Calculated properties

At the HSE level, CoN3Sr3 [P6_3/m, No. 176] shows a theoretical direct gap Eg^dir of 1.14 eV. According to r²SCAN, Na3O4P [Pnma, No. 62] has a theoretical direct gap Eg^dir of 4.72 eV. At the HSE level, F2Hg [P-42_1m, No. 113] shows a theoretical direct gap Eg^dir of 2.88 eV. At the r²SCAN level, O9Sb2Zn4 [P-3c1, No. 165] shows a theoretical direct gap Eg^dir of 2.12 eV. In experiments on O3W (P21/c), the smallest direct gap is 3.5 eV (direct optical gap, photoelectrochemical). According to HSE, O3W [Cmcm, No. 63] has a theoretical direct gap Eg^dir of 2.88 eV. At the HSE level, ClIn3Mg2Sb4 [I-4m2, No. 119] shows a theoretical direct gap Eg^dir of 0.61 eV, a bandgap calculated with spin–orbit coupling (SOC) of 0.38 eV, a crystal density of 4.66 g/cc and a formation energy ΔEcp relative to the most competing phases of 82 meV/atom. According to r2SCANh, Zn4Al4Mo3O16 [P63mc] has a theoretical direct gap Eg^dir of 2.60 eV and a crystal density of 5.57 g/cc. At the HSE level, BiCsPbS3 [P3m1, No. 156] shows a theoretical direct gap Eg^dir of 1.55 eV and a bandgap calculated with spin–orbit coupling (SOC) of 1.03 eV. According to r²SCAN, BaGaOSb [Pmn2_1, No. 31] (spin polarisation off) has a theoretical direct gap Eg^dir of 1.54 eV. According to HSE, tetragonal Cl5CsPb2 [I4/mcm, No. 140] has a theoretical direct gap Eg^dir of 4.95 eV. According to r²SCAN, Cs3CuSe4Ti [P2/c, No. 13] has a theoretical direct gap Eg^dir of 1.97 eV. According to HSE06+D3, AlBr3H6N2 [C2/m, No. 12] has a theoretical direct gap Eg^dir of 5.31 eV, a crystal density of 3.04 g/cc and a formation energy ΔEcp relative to the most competing phases of 17 meV/atom. As measured, Bi2O3 (β, tetragonal, P-421c) has a band gap of 2.58 eV. At the r²SCAN level, Bi2O3 [C2/m] shows a theoretical direct gap Eg^dir of 2.42 eV. According to r²SCAN, Br4ClO3Y [Pc, No. 7] has a theoretical direct gap Eg^dir of 2.09 eV. According to HSE, I2Pb3Te2 [R-3m, No. 166] has a theoretical direct gap Eg^dir of 1.66 eV. At the r²SCAN level, Cl2Na2O4 [P4/nmm, No. 129] shows a theoretical direct gap Eg^dir of 5.48 eV.